Calculated properties

cubic ThO2(110)/cubic GaP(110) stack by r²SCAN+rVV10 => work of separation 1.38 J/m², shortest distance across 1.96 Å, interface dipole -3.26 eV
P63mc AlN(0001)A on Pnma CaSc2O4(100), fit 2 by r²SCAN+rVV10 => work of separation 1.95 J/m², shortest distance across 1.80 Å, interface dipole 1.06 eV
Fm-3m SrF2(110) on C2/m MgV2O6(001) by r²SCAN+rVV10 => work of separation 0.539 J/m², shortest distance across 1.85 Å, interface dipole -1.64 eV
R-3m CdCl2(0001) on P-3m1 Ag2BaS2(0001) by r²SCAN+rVV10 => work of separation 0.312 J/m², shortest distance across 3.06 Å, interface dipole -0.404 eV
cubic SrO(100)/cubic CaO(100) stack by r²SCAN+rVV10 => work of separation 0.531 J/m², shortest distance across 2.53 Å, interface dipole 0.0216 eV
trigonal PtSe2(0001)/monoclinic HfO2(10-1) stack by r²SCAN+rVV10 (remark: this method failed a lab check: work of separation) => work of separation 0.497 J/m²
hexagonal BeO(11-20)/cubic RbCl(110) stack by r²SCAN+rVV10 => work of separation 0.399 J/m², shortest distance across 2.27 Å, interface dipole 1.20 eV
monoclinic ScAl3N4(010) [wurtzite (11-20)]/monoclinic NiPS3(001) stack by r²SCAN+rVV10 => work of separation 0.400 J/m², shortest distance across 2.94 Å, interface dipole -0.116 eV
tetragonal SrS2(001)/monoclinic Ga2O3(100) stack by r²SCAN+rVV10 => work of separation 0.439 J/m², shortest distance across 2.73 Å, interface dipole -0.713 eV
trigonal La2O3(0001)/tetragonal SrWO4(112) stack by r²SCAN+rVV10 => work of separation 1.19 J/m², shortest distance across 2.15 Å, interface dipole -0.717 eV
P-4m2 InGaP2(100) [zincblende (110)] on F-43m GaAs(110) by r²SCAN+rVV10 => work of separation 1.84 J/m², shortest distance across 2.35 Å, interface dipole 0.176 eV
trigonal PtSe2(0001)/hexagonal Si3N4(0001) stack by r²SCAN+rVV10 (remark: this method failed a lab check: work of separation) => work of separation 0.651 J/m²